DFT results

Ba₆Ag₂N in P2₁/c, (010)-oriented surface, terminated by Ba over Ag
functional: r2SCAN
work function: 2.34 eV

CaIr₂P₂ in P3₂21, (0001)-oriented surface, terminated by Ir over P
functional: r2SCAN
work function: 4.46 eV

LuNi₂Si₂ in I4/mmm, (101)-oriented surface, terminated by Ni over Si
functional: r2SCAN
work function: 4.92 eV

CaSc3Rh4 in R-3m, (01-12) surface, ending in 2 Rh over 2 Sc
functional: r2SCAN
work function: 4.17 eV

Mo3Al8 in C2/m, (31-2) surface, ending in Mo3Al8 over Mo3Al8
functional: r2SCAN
work function: 4.55 eV

IrGa₃ in P4₂/mnm, (100)-oriented surface, terminated by 2 Ga over 2 Ga and Ir
functional: r2SCAN
work function: 4.44 eV

κ-Hf₉Mo₄Si, (101̄1)-oriented surface, terminated by Mo over Hf
functional: r2SCAN
work function: 3.84 eV

Ca2Pd2In in C2/c, (110) surface, ending in half a plane of Ca over Pd
functional: r2SCAN
work function: 2.56 eV

Ba₃LaPt₂O₉ in C2/c, (001)-oriented surface, terminated by O over BaO
functional: r2SCAN
work function: 4.76 eV

cubic perovskite BaMoO3 in Pm-3m, (111) surface, ending in half a plane of Mo over BaO3
functional: r2SCAN
work function: 3.08 eV

YTiGe in P4/nmm, (100)-oriented surface, terminated by YTiGe over YTiGe
functional: r2SCAN
work function: 3.49 eV

TmOsB₄ in Pbam, (041)-oriented surface, terminated by 2 B over B
functional: r2SCAN
work function: 4.39 eV

La₃Ga₂Sn₃ in Cmcm, (001)-oriented surface, terminated by LaSn₃ over Ga
functional: r2SCAN
work function: 3.79 eV

Ta₃Cr₃C in Fd3̄m, (100)-oriented surface, terminated by Cr₂C₂ over 2 Cr
functional: r2SCAN
work function: 4.55 eV

EuBi₂S₄ in Pnma, (001)-oriented surface, terminated by S over S and Eu
functional: r2SCAN
work function: 4.26 eV

Li₂AuGe in F4̄3m, (111)-oriented surface, terminated by Li over Ge
functional: r2SCAN
work function: 2.84 eV

Ag₃SnSe₂S₂ in C2, (001)-oriented surface, terminated by half a plane of Ag over Se
functional: r2SCAN+rVV10
work function: 5.85 eV

TiCuB in Cmcm, (010)-oriented surface, terminated by Ti over B
functional: r2SCAN
work function: 3.38 eV

Fe₃Ni in R3̄m, (112̄0)-oriented surface, terminated by FeNi over 2 Fe
functional: r2SCAN
work function: 4.59 eV

Sr₃MgRh₃ in Cmcm, (010)-oriented surface, terminated by 2 Sr over Rh
functional: r2SCAN
work function: 2.19 eV

Mg₅Pd₆Si in Cmmm, (010)-oriented surface, terminated by 2 Mg over 2 Pd
functional: r2SCAN
work function: 4.12 eV

Mg2Ir5GaB2 in P4/mbm, (210) surface, ending in Mg over Mg and Ir3Ga
functional: r2SCAN
work function: 4.33 eV

CaPd4Ag in F-43m, (110) surface, ending in half a plane of Pd over CaPd2Ag
functional: r2SCAN
work function: 4.14 eV

alpha2-Ti₃Al, (101̄1)-oriented surface, terminated by TiAl over 2 Ti
functional: r2SCAN
work function: 4.01 eV

cubic SiAs₂, (201)-oriented surface, terminated by As over As and 2 Si
functional: r2SCAN
work function: 4.77 eV

AuV₂S₄ in Imm2, (010)-oriented surface, terminated by Au over 2 S
functional: r2SCAN
work function: 4.64 eV

CoPt₄ in I4/mmm, (105)-oriented surface, terminated by CoPt₄ over CoPt₄
functional: r2SCAN
work function: 5.46 eV

Heusler HoPd₂Sn, (110)-oriented surface, terminated by HoPd₂Sn over HoPd₂Sn
functional: r2SCAN
work function: 3.57 eV

Co₃Ga₂Ge₂ in Immm, (001)-oriented surface, terminated by Ga over Co
functional: r2SCAN
work function: 4.24 eV

TiPt₈ in I4/mmm, (100)-oriented surface, terminated by 3 Pt over TiPt₂
functional: r2SCAN
work function: 5.26 eV

Yb₃Pd₂Ga₉ in Immm, (011)-oriented surface, terminated by Ga over Ga and Yb
functional: r2SCAN
work function: 4.16 eV

Al₆C₃N₂ in R3̄m, (0001)-oriented surface, terminated by Al over C
functional: r2SCAN
work function: 3.64 eV